Calculated properties

Calculations on CoRhSe$_{4}$ in P2$_{1}$/c, no. 14 with r²SCAN yield an on-site magnetic moment m_Co of 1.65 μ_B and an on-site magnetic moment m_Rh of 0.16 μ_B.
Calculations on face-centered cubic elemental ruthenium with r²SCAN yield an imaginary part of the interband dielectric function at 3 eV of 23 and an imaginary part of the interband dielectric function at 5 eV of 4.2.